Computed values

orthorhombic Hf2TiO6 in Immm | SevenNet-0 (machine-learned potential) | E_form -3.28 eV/atom